1. Zn₂PBr (#156): PBE+D3(BJ) (remark: without LO-TO splitting) highest-frequency Γ mode without LO–TO splitting 352 1/cm
2. In₄NP₂As (#160): PBE (remark: without LO-TO splitting) highest-frequency Γ mode without LO–TO splitting 473 1/cm
3. W2GeSi3 (P4mm): MACE-MPA-0 (machine-learned potential) (remark: without LO-TO splitting) highest-frequency Γ mode without LO–TO splitting 405 1/cm
4. IrPtSi2 (Pmc21): PBE (remark: without LO-TO splitting) highest-frequency Γ mode without LO–TO splitting 435 1/cm